chalcopyrite ZnSiAs2 | ensemble Monte Carlo (on r2SCAN's valleys corrected by HSE06) | drift velocity of electrons at 100 kV/cm 0.77 10⁷ cm/s
Mg3HgTe4 (space group P-43m) | ensemble Monte Carlo (on r2SCAN's valleys corrected by HSE06) | drift velocity of electrons at 100 kV/cm 0.97 10⁷ cm/s